DFT results

the gas-phase addition RuO4 + GeH4 → RuO2(GeH3O)(OH) / ωB97X-D3(BJ) / S(TS) − S(separated reactants) at 298 K and 1 bar on the singlet spin surface: -123.7 J/(mol K) / ZPE contribution to ΔH‡ relative to the separated reactants on the singlet surface: 0.5 kJ mol⁻¹
the gas-phase insertion WH2Cp2 + SiF2 → WH(SiHF2)Cp2 / ωB97X-D3(BJ) / S(TS) − S(separated reactants) at 298 K and 1 bar on the singlet spin surface: -172.0 J/(mol K) / ZPE contribution to ΔH‡ relative to the separated reactants on the singlet surface: 1.5 kJ mol⁻¹
gas-phase ligand metathesis of bis(cyclopentadienyl)dihydridotungsten with SiCl₄ giving chlorobis(cyclopentadienyl)hydridotungsten and SiHCl₃ / ωB97X-D3(BJ) / S(TS) − S(separated reactants) at 298 K and 1 bar on the singlet spin surface: -167.5 J/(mol K) / ZPE contribution to ΔH‡ relative to the separated reactants on the singlet surface: 3.0 kJ mol⁻¹
gas-phase protolysis InCp + CH3C(O)OH → In(CH3C(O)O) + CpH / ωB97X-D3(BJ) / S(TS) − S(separated reactants) at 298 K and 1 bar on the singlet spin surface: -149.1 J/(mol K) / ZPE contribution to ΔH‡ relative to the separated reactants on the singlet surface: -12.4 kJ mol⁻¹